Q: What does rev-vdW-DF2 give for N2H4 adsorbed on the Ir(111) surface precovered with 7.8 × 10^14 Cl atoms/cm² (1.03 nm² cell) (remark: the layer rearranges into a higher form than its reference, and a lower one may exist; the search may have missed a lower arrangement of the layer)?
A: The shortest N–Ir bond length between adsorbate and surface is 2.12 Å, the largest N-H bond length inside the adsorbate is 1.04 Å and the N-N bond length of the adsorbed species is 1.47 Å.